When the (112̄0) surface plane of Ca₂SeTe (R3̄m, no. 166) (4.4 Å thick film) is calculated with DFT-LDA, the ionization potential is 4.82 eV.
We ran DFT (r2SCAN) on the (11-20) surface of NaTaN2 (R-3m) (9.3 Å film) and found that its ionization potential is 3.95 eV.
We ran DFT (PBEsol) on the (100) surface plane of BaBiSr (Imm2, no. 44) (5.1 Å thick film) and found that its ionization potential is 2.19 eV.
When the (112̄0) surface plane of wurtzite boron phosphide (9.5 Å thick film) is calculated with DFT-LDA, the ionization potential is 5.68 eV.
We ran rev-vdW-DF2 on a free-standing 2D crystal of AsITi (P3m1, no. 156) (2 ML) (remark: doubtful) and found that its ionization potential is 5.73 eV.
We ran vdW-DF2 on the (001) surface of HfZrO4 (P21/c) (5.4 Å film) and found that its ionization potential is 6.87 eV.
We ran DFT-LDA on a sheet of W2MoS3Se3 (Cm) (1 layer) (remark: doubtful) and found that its ionization potential is 5.81 eV.
We ran r2SCAN+rVV10 on a free-standing 2D crystal of MoSe₄W (Pmmn, no. 59) (2 ML) and found that its ionization potential is 5.23 eV.